GdScO3(110)/BaSiO3(001) by r2SCAN+rVV10 → work of separation W_sep 1.21 J/m², shortest interatomic distance across the interface 2.22 Å, interfacial dipole energy 0.931 eV
NiGe(001)/ScTaO4(010) by r2SCAN+rVV10 (remark: this method failed a lab check: work of separation) → work of separation W_sep 0.660 J/m²
F-43m AlP(110) on Pnma LaAsTe(001) by r2SCAN+rVV10 → work of separation W_sep 0.720 J/m², shortest interatomic distance across the interface 2.66 Å, interfacial dipole energy 0.905 eV
Al(100)/MnS(100) by r2SCAN+rVV10 (remark: this method failed a lab check: work of separation) → work of separation W_sep 0.614 J/m²